DFT results

| formula | space group | system | method | remark | result |
|---|---|---|---|---|---|
| LiO9Ru2Sr3 | P-3, trigonal | Ba_Sr (site 1 of 2), 1-in-9 replacement | r2SCAN meta-GGA | doubtful: the cell's symmetry or starting geometry may have kept it from a lower structure | mean distance between the dopant and its 12 nearest neighbours 2.802 Å |
| Al2BiPd9 | P4/mmm, tetragonal | Sn_Bi, 1-in-4 replacement | r2SCAN meta-GGA | doubtful: the result may have an error that comes from the set-up or the analysis | mean distance between the dopant and its 12 nearest neighbours 2.824 Å |
| Cu19Pd | P4/mmm, tetragonal | Li_Cu (site 3 of 8), with 2.63% lithium | r2SCAN meta-GGA | - | mean distance between the dopant and its 12 nearest neighbours 2.543 Å; atomic volume change ΔΩ/Ω0 0.144 % |
| L12 Fe3Ge | - | Sn_Fe, with 16.7% tin | DFT (PBEsol) | - | mean distance between the dopant and its 12 nearest neighbours 2.630 Å; atomic volume change ΔΩ/Ω0 4.934 % |
| Ba2Nb5O9 | P4/mmm, tetragonal | Gd_Ba, 1-in-4 replacement | DFT (PBEsol) | doubtful: the result may have an error that comes from the set-up or the analysis | mean distance between the dopant and its 12 nearest neighbours 2.840 Å |
| cubic GeO3Sr | - | Ta_Sr, 1-in-8 replacement | r2SCAN meta-GGA | doubtful: the result may have an error that comes from the set-up or the analysis | mean distance between the dopant and its 12 nearest neighbours 2.530 Å |
| Si3Y | I4/mmm, tetragonal | Mo_Y (site 2 of 2), with 6.25% molybdenum | r2SCAN meta-GGA | doubtful: the result may have an error that comes from the set-up or the analysis | mean distance between the dopant and its 12 nearest neighbours 3.003 Å |
| Nb5Te4 | I4/m, tetragonal | Ga_Nb (12-fold site), 1-in-25 replacement | r2SCAN meta-GGA | doubtful: the cells may differ in a second way, such as a distortion that only some of them made, so their differences needn't come from the stated change | mean distance between the dopant and its 12 nearest neighbours 2.854 Å |
| 9R-BaO3Ru | - | Y_Ba (site 2 of 2), 1-in-6 replacement | r2SCAN meta-GGA | doubtful: the result may have an error that comes from the set-up or the analysis | mean distance between the dopant and its 12 nearest neighbours 2.778 Å |
| bct In | - | As_In, 1-in-32 replacement | DFT (PBEsol) | - | mean distance between the dopant and its 12 nearest neighbours 3.242 Å; atomic volume change ΔΩ/Ω0 -0.834 % |
| cubic BaO3Sn | Pm-3m, cubic | Sc_Ba, with 14.3% scandium | r2SCAN meta-GGA | doubtful: the result may have an error that comes from the set-up or the analysis | mean distance between the dopant and its 12 nearest neighbours 2.761 Å |
| rhombohedral KNbO3 | R3m | Ta substituting for K, 1 in 7 | r2SCAN meta-GGA | doubtful: the result may have an error that comes from the set-up or the analysis | mean distance between the dopant and its 12 nearest neighbours 2.734 Å |
| Al3CuTi2 | P3m1, trigonal | Pb_Al (site 2 of 3), with 16.7% lead | r2SCAN meta-GGA | - | mean distance between the dopant and its 12 nearest neighbours 3.172 Å; atomic volume change ΔΩ/Ω0 9.298 % |
| NbRh | Pmma, orthorhombic | Pt_Rh (site 2 of 2), 1-in-12 replacement | r2SCAN meta-GGA | doubtful: the cell, or its vacuum, may be too small for this result | mean distance between the dopant and its 12 nearest neighbours 2.818 Å |
| vacancy-ordered double perovskite Cl6Rb2Sn | Fm-3m, cubic | Sr_Rb, 1-in-8 replacement | DFT (PBEsol) | doubtful: a label or description may not fit the structure that was computed | mean distance between the dopant and its 12 nearest neighbours 3.420 Å |
| Ag3In | I4/mmm | Ga substituting for In, 12.5% Ga | r2SCAN meta-GGA | - | mean distance between the dopant and its 12 nearest neighbours 2.912 Å; atomic volume change ΔΩ/Ω0 -0.809 % |
| 4H-Ag | P63/mmc | W substituting for Ag (site 1 of 2), 1 in 36 | r2SCAN meta-GGA | - | mean distance between the dopant and its 12 nearest neighbours 2.871 Å; atomic volume change ΔΩ/Ω0 -0.233 % |
| Mg9In2Sn | P4/mmm | Cd substituting for Mg (site 1 of 4), 1 in 36 | r2SCAN meta-GGA | - | mean distance between the dopant and its 12 nearest neighbours 3.160 Å; atomic volume change ΔΩ/Ω0 0.050 % |
| Ag12Au3Cu | P4/mmm, tetragonal | Pb_Ag (site 1 of 5), 1-in-24 replacement | r2SCAN meta-GGA | - | mean distance between the dopant and its 12 nearest neighbours 2.919 Å; atomic volume change ΔΩ/Ω0 1.737 % |
| L10 AuCu | P4/mmm | Co substituting for Au, 1 in 16 | r2SCAN meta-GGA | - | mean distance between the dopant and its 12 nearest neighbours 2.675 Å; atomic volume change ΔΩ/Ω0 -1.181 % |
| cubic FeO3Sr | - | Ta_Sr, 1-in-7 replacement | r2SCAN meta-GGA | doubtful: the result may have an error that comes from the set-up or the analysis | mean distance between the dopant and its 12 nearest neighbours 2.474 Å |
| Co5Pt2Ni | R3m | Cu substituting for Co (site 3 of 5), 5% Cu | r2SCAN meta-GGA | - | mean distance between the dopant and its 12 nearest neighbours 2.558 Å; atomic volume change ΔΩ/Ω0 0.140 % |
| cubic perovskite BaNbO3 | Pm-3m | Gd substituting for Ba, 1 in 8 | DFT (PBEsol) | doubtful: the cells may differ in a second way, such as a distortion that only some of them made, so their differences needn't come from the stated change | mean distance between the dopant and its 12 nearest neighbours 2.845 Å |
| AlPt3 | P4/mbm, tetragonal | Bi_Pt (site 3 of 3), 1-in-24 replacement | r2SCAN meta-GGA | doubtful: a label or description may not fit the structure that was computed | mean distance between the dopant and its 12 nearest neighbours 2.883 Å |
| Ag3Cu | P-6m2 | Pt substituting for Cu, 1 in 9 | r2SCAN meta-GGA | - | mean distance between the dopant and its 12 nearest neighbours 2.778 Å; atomic volume change ΔΩ/Ω0 0.497 % |
| Ag3Pt | Pm-3m, cubic | Al_Ag, 1-in-24 replacement | r2SCAN meta-GGA | - | mean distance between the dopant and its 12 nearest neighbours 2.814 Å; atomic volume change ΔΩ/Ω0 -0.518 % |
| Ni4Pd3Pt | C2/m, monoclinic | Au_Pd (next to 8 Ni and 4 Pd), 1-in-12 replacement | r2SCAN meta-GGA | - | mean distance between the dopant and its 12 nearest neighbours 2.677 Å |
| L12 AuCu3 | Pm-3m | Rh substituting for Cu, 8.33% Rh | r2SCAN meta-GGA | - | mean distance between the dopant and its 12 nearest neighbours 2.670 Å; atomic volume change ΔΩ/Ω0 1.207 % |
| Mg3RhZn8 | R3m, rhombohedral | Sn_Zn (site 3 of 4), with 12.5% tin | r2SCAN meta-GGA | - | mean distance between the dopant and its 12 nearest neighbours 3.031 Å; atomic volume change ΔΩ/Ω0 13.04 % |
| In6Rh | P4/mmm, tetragonal | Zn_In (site 1 of 3), with 8.33% zinc | r2SCAN meta-GGA | - | mean distance between the dopant and its 12 nearest neighbours 3.229 Å; atomic volume change ΔΩ/Ω0 -3.651 % |